First-principles data

crystal, space group, method, remark, ΔHf [eV per atom]
In6ScBN8, P-42m, MACE-MPA-0 (machine-learned potential), -, -0.17
MnNiP2S6, C2, DFT-LDA, doubtful: it includes the strain energy of another functional's geometry, -0.35
Hf8Al4CN3, P-3m1, SevenNet-l3i5 (machine-learned potential), -, -1.02
hexagonal ordered Hf0.25Zr0.75N, P-6m2, GGA-PBEsol, -, -1.93
Zr5SiN8, I-4, GGA-PBE, doubtful: it includes the strain energy of another functional's geometry, -1.28
trigonal ordered TlGaSe1.5Te0.5, P3m1, GGA-PBE, doubtful: it includes the strain energy of another functional's geometry, -0.29
tetragonal Cu2 Mn1 Pt1 S4, I-42m, MACE-MPA-0 (machine-learned potential), -, -0.29
tetragonal Al2 Fe1 La3 O9, P4/mmm, LAK, doubtful: it includes the strain energy of another functional's geometry, -3.34
trigonal C1 Ge2 Sn9, P3m1, PET-MAD-S 1.6 (machine-learned potential), -, 0.33
In2Ga4AlSb7, Imm2, PBE+D3(BJ), doubtful: it includes the strain energy of another functional's geometry, -0.07
hexagonal Co1 Ge1 Mo1, P-62m, r²SCAN, doubtful: it includes the strain energy of another functional's geometry, -0.08
hexagonal B5 In1 P6, P-62m, PET-OMAD-S (machine-learned potential), doubtful: it includes the strain energy of another functional's geometry, 0.25